We ran r2SCAN-D4//ωB97X-D3(BJ) on the gas-phase reaction Hf(CH3)2Cp2 + cyclo[NHSiH2NHSiH2] → Hf(cyclo[NSiH2NHSiH2])(CH3)2Cp + CpH (second reactant: a molecular model of a silazane ring of two Si; surface modeled: silicon nitride) (remark: not checked against measurements; a structure keeps a stray imaginary mode) and found that its molar reaction enthalpy ΔrH at T = 298 K is 53.3 kJ/mol.
We ran r2SCAN-D4//ωB97X-D3(BJ) on the gas-phase abstraction pathway from PtF6 + SiH3 to PtF5 + SiH3F (remark: the same calculation in ωB97M-V missed its lab check on transition metals' reaction enthalpies; strong spin-orbit coupling is left out) and found that its molar reaction enthalpy ΔrH at T = 298 K is -349.2 kJ/mol.
When the gas-phase reaction SiH2(NHtBu)2 + NH3 → SiH2(NH2)(NHtBu) + tBuNH2 is calculated with r2SCAN-D4//PBE0-D3(BJ) (remark: not checked against measurements), the ΔH(298 K) of reaction is 1.7 kJ/mol.
When the insertion reaction PtCl2(CO)2 + SiH2 → Pt(SiH2Cl)Cl(CO)2 in the gas phase is calculated with PW6B95-D3(BJ)//ωB97X-D3(BJ) (remark: the same calculation in ωB97M-V missed its lab check on transition metals' reaction enthalpies), the molar reaction enthalpy ΔrH at T = 298 K is -352.0 kJ/mol.
When the gas-phase reaction Hhfac → CF3CCC(CF3)O + H2O (Hhfac: hexafluoroacetylacetone (enol), hfac: hexafluoroacetylacetonate) is calculated with optB88-vdW//PBE0-D3(BJ) (remark: not checked against measurements), the enthalpy change for the reaction at 298 K is 214.8 kJ/mol.
We ran ωB97M-V//PBE0-D3(BJ) on the gas-phase reaction Zr(nPr)(OMe)3 → ZrH(OMe)3 + propene (remark: not checked against measurements) and found that its ΔH(298 K) of reaction is 103.2 kJ/mol, its reaction Gibbs free energy at 298 K and 1 bar is 56 kJ/mol, its reaction Gibbs free energy at 500 K and 1 bar is 21 kJ/mol and its reaction Gibbs free energy at 700 K and 1 bar is -14 kJ/mol.
We ran CCSD(T)//PBE0-D3(BJ) on the gas-phase reaction SiMe2(NMe2)2 + H2O → SiMe(NMe2)2(OH) + CH4 and found that its ΔH(298 K) of reaction is -116.4 kJ/mol.
When the gas-phase reaction Ir(dmap)3 + H2O → Ir(OH)(dmap)2 + Hdmap (dmap: 1-dimethylamino-2-propoxo) is calculated with r2SCAN-D4//PBE0-D3(BJ) (remark: not checked against measurements), the ΔH(298 K) of reaction is 41.4 kJ/mol.
When the gas-phase reaction SnMe3(OEt) → SnHMe3 + MeCHO is calculated with PBE0-D3(BJ) (remark: not checked against measurements), the ΔH(298 K) of reaction is 96.8 kJ/mol and the ΔS_rxn at 298 K and 1 bar is 156 J/(mol K).
When the gas-phase reaction InH2(NEt2) → InH3 + EtN=CHMe is calculated with ωB97M-V//PBE0-D3(BJ) (remark: not checked against measurements), the ΔH(298 K) of reaction is 87.2 kJ/mol, the reaction Gibbs free energy at 298 K and 1 bar is 41 kJ/mol, the reaction Gibbs free energy at 500 K and 1 bar is 8 kJ/mol and the reaction Gibbs free energy at 700 K and 1 bar is -24 kJ/mol.
When the gas-phase reaction Al(MeCp)I2 → Al(MeCp)I + I is calculated with r2SCAN+rVV10//PBE0-D3(BJ) (remark: not checked against measurements), the enthalpy change for the reaction at 298 K is 301.0 kJ/mol.
We ran ωB97M(2)//PBE0-D3(BJ) on the gas-phase reaction GeH3I → GeH2 + HI (remark: not checked against measurements) and found that its ΔH(298 K) of reaction is 228.8 kJ/mol.